First-principles data

[r2SCAN meta-GGA] a-InGaZnO4 (low density, 5.53 g/cc), Ga atom (with a share of the trapped electrons; neighbours O at 1.87, 1.91 and 1.96 Å; nearest metal Zn at 2.61 Å; 1.46 Å from the defect) at an O vacancy (charge 0; the missing O was bonded to 1 In, 1 Ga and 1 Zn; nearest metals Ga at 1.5 Å, Zn at 1.7 Å, In at 2.1 Å, Ga at 2.8 Å and Ga at 3.3 Å) (remark: a learned potential made the glass): s-electron gain inside the atomic sphere vs. the same atom with no defect = 0.10